First-principles data

We ran DFT-r2SCAN on Ta$_2$Ti$_2$Mo$_5$ (Fmm2) and found that its average bond length from Ta to its 14 closest atoms is 2.958 Å.